DFT results

Task: estimate the r²SCAN result for V_O+2H near the interface of a-HfO2 on a-SiO2 (model 2) (within non-crystalline HfO2, 1.0 Å from interface no. 1) (remark: one site in one model; not checked against measurements).
Answer: binding energy relative to 2 separated H interstitials 5.0 Å deep in amorphous HfO2 (positive for binding), with the Fermi level at the a-HfO2 CBM -0.22 eV